HfZrN2 (P-6m2, No. 187) by HSE06 hybrid DFT -> B_0 274 GPa